Computed values

Formula, Symmetry, System, Method, Result, expt.
Al4Te2SeS, No. 156, -, r2SCAN+D3(BJ), mh* (harmonic average over directions) 0.407 m_e, -
CdSiN2, No. 187, -, r2SCAN, density of states N(E) averaged over approximately EF ± 0.2 eV 0.390 states/eV per atom; ⟨vF⟩ 3.976 10⁵ m/s, -
NaSb, P63/mmc, -, AM05, theoretical band gap 0.00 eV, "NaSb (monoclinic, P21/c): band gap 0.8 eV (approximate)"
tetratantalum hafnium pentacarbide, No. 166, biaxially strained by -0.5% in the (0001) plane, PBEsol, atomic volume 11.1 Å³ per atom, -
Na2Tl, No. 191, -, PET-OMAD-S (machine-learned potential), isotropic shear modulus μ (Hill approximation) 7.64 GPa; aggregate Young's modulus Y (VRH) 19.87 GPa; elastic tensor component C11 31.54 GPa; elastic tensor component C12 11.94 GPa; elastic tensor component C13 5.71 GPa; elastic tensor component C33 39.18 GPa, -
AlGa3Sb4, P3m1, at 6 GPa, r2SCAN0, theoretical min. direct gap 1.918 eV, -
GeSi4, R-3m, "+1.5% uniaxial strain along [1-100], other dimensions held", PBE, "strain energy per atom 2.493 meV per atom; uniaxial stress (+ tensile, − compressive) 2.545 GPa", -
BiNdNa2Sb, No. 129, -, PBEsol, cell parameter a 4.705 Å; c lattice constant 13.19 Å; D_calc 5.927 g cm⁻³; mean distance to the closest neighbouring atom 3.033 Å, -